Calculated properties

| crystal | symmetry | case | method | remark | result | experimental value |
|---|---|---|---|---|---|---|
| ScGaO2Se | P4mm, no. 99 | - | PBEsol | doubtful | mean electronic dielectric constant ε_∞ 6.298; isotropically averaged refractive index n(λ → ∞) 2.510 | - |
| Cu2SiS2Te | Imm2, no. 44 | - | PBEsol | doubtful | mean electronic dielectric constant ε_∞ 10.63; isotropically averaged refractive index n(λ → ∞) 3.260 | - |
| Cs2Na3LiF6 | C2 | - | r2SCAN+D4 | - | mean electronic dielectric constant ε_∞ 2.113; isotropically averaged refractive index n(λ → ∞) 1.454 | - |
| BaPbO3 | R-3, no. 148 | - | PBEsol | - | mean electronic dielectric constant ε_∞ 4.958; isotropically averaged refractive index n(λ → ∞) 2.227 | - |
| cubic CaGeO3 perovskite | Pm-3m, no. 221 | - | r2SCAN+D3(BJ) | - | mean electronic dielectric constant ε_∞ 3.921; isotropically averaged refractive index n(λ → ∞) 1.980; birefringence (n_e − n_o) 0.000 | - |
| orthorhombic Bi2SiO5 | Cmc21, no. 36 | - | r2SCAN | - | mean electronic dielectric constant ε_∞ 4.551; isotropically averaged refractive index n(λ → ∞) 2.133 | - |
| SrTiO3 | P21/m, no. 11 | uniaxial strain ∥ [001]: +3%, transverse dimensions constant | HLE16 | - | mean electronic dielectric constant ε_∞ 3.197; isotropically averaged refractive index n(λ → ∞) 1.788 | unstrained SrTiO3 (Pm-3m): refractive index = 2.49 (average index); unstrained SrTiO3 (perovskite, Pm-3m): electronic permittivity = 5.2 |
| BaSrC4 | P-1, no. 2 | - | PBEsol | - | mean electronic dielectric constant ε_∞ 3.732; isotropically averaged refractive index n(λ → ∞) 1.932 | - |
| LuNbO4 | P2/c | - | PBEsol | - | mean electronic dielectric constant ε_∞ 5.134; isotropically averaged refractive index n(λ → ∞) 2.266 | - |
| Fr2K2OBrCl | I4mm | - | PBEsol | doubtful | mean electronic dielectric constant ε_∞ 3.131; isotropically averaged refractive index n(λ → ∞) 1.769 | - |
| Ba2Ag5LaSe5S | Cm, no. 8 | +1% equibiaxial strain in (010), other strain components zero | PBEsol | doubtful | mean electronic dielectric constant ε_∞ 8.409; isotropically averaged refractive index n(λ → ∞) 2.900 | - |
| MgH2CdO2Cl2 | P3m1, no. 156 | - | LDA | - | mean electronic dielectric constant ε_∞ 3.319; isotropically averaged refractive index n(λ → ∞) 1.822; birefringence (n_e − n_o) -0.066 | - |
| Cs4H4SeS3 | Cm, no. 8 | - | r2SCAN+D3(BJ)-ATM | - | mean electronic dielectric constant ε_∞ 2.727; isotropically averaged refractive index n(λ → ∞) 1.651 | - |
| K2NaLiZn2Te4 | C222, no. 21 | - | r2SCAN | - | mean electronic dielectric constant ε_∞ 5.533; isotropically averaged refractive index n(λ → ∞) 2.352 | - |
| AlInWO6 | P312, no. 149 | (10-10) biaxial strain, ε = -2% | r2SCAN+D3(BJ) | - | mean electronic dielectric constant ε_∞ 5.207; isotropically averaged refractive index n(λ → ∞) 2.282 | - |
| Ba2Sr2Ti2Te7Se | P1, no. 1 | - | PBEsol | doubtful | mean electronic dielectric constant ε_∞ 8.510; isotropically averaged refractive index n(λ → ∞) 2.917 | - |